ordered PbGe1.5Si1.5 in Cm, keeping the Sn2Ge3Si3 lattice by DFT-PBEsol → mean nearest-neighbour distance 2.431 Å, average Pb-site bond length (4 nearest neighbors) 2.688 Å
ordered Hf0.25Ti0.75O2 in Cmmm, keeping the GeTi3O8 lattice by DFT-PBEsol → mean nearest-neighbour distance 1.922 Å, average Hf-site bond length (6 nearest neighbors) 2.015 Å
Cs2ZnS2 in Ibam, (001) biaxial strain, ε_∥ = +4.5%, ε_⊥ = 0 by DFT (LDA) → mean nearest-neighbour distance 2.774 Å, shortest Cs–neighbor distance in the first coordination shell 3.397 Å, d_max from Cs to its first coordination shell 4.054 Å
Y2Ge2Te5 in P-3m1, keeping the Sc2Ge2Te5 lattice by rev-vdW-DF2 → mean nearest-neighbour distance 2.937 Å, average Y-site bond length (6 nearest neighbors) 3.036 Å